Calculated properties

crystal  symmetry  system  method  result
HNSr (1 1 0) surface  Cmcm  film 12.0 angstroms in thickness  HSE06 hybrid DFT  calculated smallest direct gap 2.069 eV
CdHg3SSe3  R3m  -  r2SCAN meta-GGA  volume 28.6 Å³/atom